crystal & symmetry & case & method & bulk modulus K [GPa] & expt. \\
\hline
Re2B3 & R3m, no. 160 & - & r2SCAN meta-GGA & 354 & - \\
Ti2Cu5In & P4/mmm, no. 123 & - & r2SCAN meta-GGA & 127 & - \\
NaNbO2 & P6_3/mmc, no. 194 & - & r2SCAN meta-GGA & 163 & - \\
Dy3TiBi5 & Pbcm & - & r²SCAN+rVV10 & 62 & - \\
WC-type chromium monocarbide & P-6m2, no. 187 & - & r2SCAN meta-GGA & 362 & - \\
KCrO2(AsO4) & P-1, no. 2 & - & r²SCAN+rVV10 & 38 & - \\
ScTi2AlC4 & Immm, no. 71 & - & r2SCAN meta-GGA & 215 & - \\
BaBeO2 & I4/mcm, no. 140 & - & r²SCAN+rVV10 & 73 & - \\
V3O2N2H & P-6m2, no. 187 & - & DFT (PBE) & 277 & - \\
Mn3Al8O18 & P-1 & - & r²SCAN+U & 227 & - \\
SrZnSn & P6_3/mmc, no. 194 & - & r²SCAN+rVV10 & 45 & - \\
He2NiO2 & R-3m, no. 166 & - & r²SCAN+rVV10 & 26 & - \\
Hg2PdPtTe4 & P-3m1, no. 164 & - & r2SCAN meta-GGA & 25 & - \\
cadmium tin phosphide chalcopyrite & - & - & r²SCAN+rVV10 & 67 & - \\
YAc2O3I3 & P2_1/m, no. 11 & no spin & r²SCAN+rVV10 & 32 & - \\
pyrite iron disulfide & - & no spin & r2SCAN meta-GGA & 156 & FeS2 (pyrite, Pa-3): bulk modulus 143 GPa (298 K, DAC XRD compression) \\